Calculated properties

compound; system; functional; remark; result
single adatom of Co on Mo(110) with one quarter of its top-layer sites taken by Pt; -; r²SCAN+rVV10; "functionals disagree on its spin; the added element's arrangement is assumed"; energy change for site exchange with a surface atom -0.392 eV
cleavage of NiCl2* into NiCl* and Cl* on NiAl(110) with Al/Ni termination and 7.5 preadsorbed Cl per nm²; periodic surface cell of 0.94 square nanometres; harmonic transition-state theory on r²SCAN+rVV10//rev-vdW-DF2; "the same calculation in rev-vdW-DF2 missed its lab check on clean surfaces' barriers; an adsorbed state may be short-lived; the saddle has no imaginary mode on a rigid slab; the layer rearranges into a higher form than its reference, and a lower one may exist"; "log10 k_f(200 °C) in s⁻¹ 8.5; log10 k_f(300 °C) in s⁻¹ 9.3; log10 k_f(400 °C) in s⁻¹ 9.9"
reaction Al(CH3)* → Al* + CH3* on Al-terminated D023-ZrAl3(110); -; r²SCAN+rVV10//rev-vdW-DF2; the same calculation in rev-vdW-DF2 missed its lab check; activation energy from the adsorbed reactant 0.90 eV
orthorhombic antimony trisulfide; Ag dopant on a Sb site, substitutional on Wyckoff letter c (multiplicity 4), sulfur coordination number 6, mean neighbour distance 2.84 Å; G0W0 from r²SCAN + r²SCAN+rVV10 relaxation energies; "less sure for a partly filled d or f shell; a charge may not be stable; not converged with the cell's size; not checked against measurements"; "acceptor level (-/0) above E_v 0.57 eV; double acceptor level (2-/-) above E_v 0.47 eV"
PtSe2/CuBiP2Se6 heterostructure (monolayer on polar monolayer); cells: √3×√3 on 1×1, rotation: 30°, strained to fit: polar layer, its dipole: away from PtSe2, its contact side: without Cu; rev-vdW-DF2; not checked against measurements; "vacuum-aligned VBM (upper-side vacuum) -5.775 eV; conduction band minimum relative to the top vacuum level -4.710 eV"
gaseous ZnH(NMe2); name: (dimethylamido)hydridozinc; binary-encounter-Bethe (BEB) theory on G0W0 levels//ωB97X-D3(BJ); not checked against measurements; "Maxwell-averaged electron ionisation rate coefficient ⟨σv⟩ at T_e = 2 eV 4.8e-16 m³/s; Maxwell-averaged electron ionisation rate coefficient ⟨σv⟩ at T_e = 3 eV 3e-15 m³/s; Maxwell-averaged electron ionisation rate coefficient ⟨σv⟩ at T_e = 5 eV 1.7e-14 m³/s; Maxwell-averaged electron ionisation rate coefficient ⟨σv⟩ at T_e = 10 eV 8.3e-14 m³/s"
tetragonal perovskite lead titanate; Rh dopant on a Ti site; DD-RSH-CAM; -; "shortest Rh–O bond length, q = -1 1.98 Å; rhodium displacement from the lattice site in the -1 charge state 0.33 Å; shortest Rh–O bond length, q = -2 2.05 Å; rhodium displacement from the lattice site in the -2 charge state 0.22 Å; shortest Rh–O bond length, q = -3 2.06 Å; rhodium displacement from the lattice site in the -3 charge state 0.26 Å"
reactant complex of the gas-phase protolysis Ir(acac)(cod) + H2O2 → Ir(OOH)(cod) + Hacac; "singlet; Hacac: acetylacetone (enol), acac: acetylacetonate, cod: 1,5-cyclooctadiene"; ωB97X-D3(BJ); -; "d(H–O) for the bond formed by the reaction 2.76 Å; Mayer bond order (MBO) of the H–O bond created during the reaction 0.00"